Q: What does DFT (r2SCAN) give for CaRhPdIn (F$\bar{4}$3m, no. 216)?
A: The electrons per atom (filled shells, Rh 4d) is 8.7, the band centre from the Fermi level (filled shells, Rh 4d) is -2.01 eV, the electrons per atom (filled shells, Pd 4d) is 9.5, the band centre from the Fermi level (filled shells, Pd 4d) is -3.22 eV, the electrons per atom (filled shells, In 5s) is 1.3 and the band centre from the Fermi level (filled shells, In 5s) is -6.08 eV.

Task: estimate the DFT (r2SCAN) result for LaY2Pd (Pnma).
Answer: electrons per atom (filled shells, Pd 4d) 9.2 and band centre from the Fermi level (filled shells, Pd 4d) -3.69 eV

Q: What does r2SCAN+rVV10 give for PbSnH$_{2}$Cl$_{8}$ (C2/m, no. 12)?
A: The electrons per atom (filled shells, H 1s) is 0.5, the band centre from the valence band top (filled shells, H 1s) is -5.41 eV, the electrons per atom (filled shells, Cl 3p) is 5.4 and the band centre from the valence band top (filled shells, Cl 3p) is -1.78 eV.

Q: What does DFT (r2SCAN) give for RbSb(CO$_{3}$)$_{2}$ (C2/c, no. 15)?
A: The electrons per atom (filled shells, Rb 4p) is 6.0, the band centre from the valence band top (filled shells, Rb 4p) is -8.70 eV, the electrons per atom (filled shells, Sb 5s) is 1.8, the band centre from the valence band top (filled shells, Sb 5s) is -5.89 eV, the electrons per atom (filled shells, Sb 5p) is 1.4 and the band centre from the valence band top (filled shells, Sb 5p) is -3.56 eV.

Task: estimate the DFT (r2SCAN) result for Sr$_{6}$Ge$_{5}$N$_{2}$ (Pmmn, no. 59).
Answer: electrons per atom (filled shells, Ge 4s) 1.5, band centre from the Fermi level (filled shells, Ge 4s) -8.21 eV, electrons per atom (filled shells, Ge 4p) 3.3, band centre from the Fermi level (filled shells, Ge 4p) -2.29 eV, electrons per atom (filled shells, N 2p) 4.6 and band centre from the Fermi level (filled shells, N 2p) -2.88 eV

Q: What does r2SCAN+rVV10 give for Cs$_{2}$Au$_{2}$SeS (Amm2, no. 38)?
A: The electrons per atom (filled shells, Cs 5p) is 6.0, the band centre from the valence band top (filled shells, Cs 5p) is -8.64 eV, the electrons per atom (filled shells, Au 5d) is 9.6, the band centre from the valence band top (filled shells, Au 5d) is -3.45 eV, the electrons per atom (filled shells, Se 4p) is 4.9 and the band centre from the valence band top (filled shells, Se 4p) is -2.39 eV.

Task: estimate the DFT (r2SCAN) result for Fr2Ga2Sb2O7 (P-3m1).
Answer: electrons per atom (filled shells, Ga 4s) 0.5, band centre from the valence band top (filled shells, Ga 4s) -5.45 eV, electrons per atom (filled shells, Ga 4p) 0.8, band centre from the valence band top (filled shells, Ga 4p) -3.12 eV, electrons per atom (filled shells, Sb 5s) 1.4 and band centre from the valence band top (filled shells, Sb 5s) -5.60 eV

Task: estimate the DFT (r2SCAN) result for Mg$_{2}$IrSi$_{2}$ (P4/mbm, no. 127).
Answer: electrons per atom (filled shells, Ir 5d) 8.3, band centre from the Fermi level (filled shells, Ir 5d) -2.96 eV, electrons per atom (filled shells, Si 3p) 3.5 and band centre from the Fermi level (filled shells, Si 3p) -3.62 eV

Q: What does DFT (r2SCAN) give for FePdAs (P2$_{1}$/m, no. 11)?
A: The electrons per atom (filled shells, Fe 3d) is 6.7, the band centre from the Fermi level (filled shells, Fe 3d) is -2.80 eV, the electrons per atom (filled shells, Pd 4d) is 9.2, the band centre from the Fermi level (filled shells, Pd 4d) is -3.17 eV, the electrons per atom (filled shells, As 4s) is 1.7 and the band centre from the Fermi level (filled shells, As 4s) is -11.95 eV.

Task: estimate the DFT (r2SCAN) result for HfTi2V (P4/mmm).
Answer: electrons per atom (filled shells, Hf 5d) 3.3, band centre from the Fermi level (filled shells, Hf 5d) -1.42 eV, electrons per atom (filled shells, Ti 3d) 2.9, band centre from the Fermi level (filled shells, Ti 3d) -1.35 eV, electrons per atom (filled shells, V 3d) 3.9 and band centre from the Fermi level (filled shells, V 3d) -1.71 eV

Q: What does DFT (r2SCAN) give for Sr$_{2}$Ni$_{4}$InSb$_{3}$ (P$\bar{4}$m2, no. 115)?
A: The electrons per atom (filled shells, Ni 3d) is 9.0, the band centre from the Fermi level (filled shells, Ni 3d) is -1.69 eV, the electrons per atom (filled shells, In 5s) is 1.4, the band centre from the Fermi level (filled shells, In 5s) is -5.80 eV, the electrons per atom (filled shells, In 5p) is 2.4 and the electrons per atom (filled shells, Sb 5s) is 1.6.

Q: What does r2SCAN+U give for RbNaPuCl$_{6}$ (P$\bar{3}$1c, no. 163)?
A: The electrons per atom (filled shells, Rb 4p) is 6.0, the band centre from the valence band top (filled shells, Rb 4p) is -8.50 eV, the electrons per atom (filled shells, Pu 6d) is 2.2, the electrons per atom (filled shells, Pu 5f) is 4.8, the band centre from the valence band top (filled shells, Pu 5f) is -1.45 eV and the electrons per atom (filled shells, Cl 3p) is 5.4.

Task: estimate the r2SCAN+rVV10 result for C$_{13}$H$_{9}$NO$_{2}$ (P2$_{1}$, no. 4).
Answer: electrons per atom (filled shells, C 2p) 2.7, band centre from the valence band top (filled shells, C 2p) -5.32 eV, electrons per atom (filled shells, H 1s) 0.6, band centre from the valence band top (filled shells, H 1s) -6.48 eV, electrons per atom (filled shells, O 2p) 4.4 and band centre from the valence band top (filled shells, O 2p) -4.49 eV

Task: estimate the DFT (r2SCAN) result for BiIn$_{2}$TeO$_{8}$ (Cmmm, no. 65).
Answer: electrons per atom (filled shells, Bi 6s) 1.5, band centre from the Fermi level (filled shells, Bi 6s) -9.02 eV, electrons per atom (filled shells, Bi 6p) 1.2, band centre from the Fermi level (filled shells, Bi 6p) -4.96 eV, electrons per atom (filled shells, In 5s) 0.5 and band centre from the Fermi level (filled shells, In 5s) -6.19 eV

Q: What does r2SCAN+rVV10 give for GeSb$_{3}$Te$_{6}$ (P2$_{1}$/m, no. 11)?
A: The electrons per atom (filled shells, Ge 4s) is 1.8, the band centre from the Fermi level (filled shells, Ge 4s) is -7.14 eV, the electrons per atom (filled shells, Ge 4p) is 2.2, the electrons per atom (filled shells, Sb 5s) is 1.9, the band centre from the Fermi level (filled shells, Sb 5s) is -8.88 eV and the electrons per atom (filled shells, Sb 5p) is 2.8.

Task: estimate the r2SCAN+rVV10 result for Fr$_{5}$AgBi$_{2}$ (R$\bar{3}$m, no. 166).
Answer: electrons per atom (filled shells, Ag 4d) 9.9, band centre from the valence band top (filled shells, Ag 4d) -4.11 eV, electrons per atom (filled shells, Bi 6s) 1.8, band centre from the valence band top (filled shells, Bi 6s) -9.64 eV, electrons per atom (filled shells, Bi 6p) 4.6 and band centre from the valence band top (filled shells, Bi 6p) -0.75 eV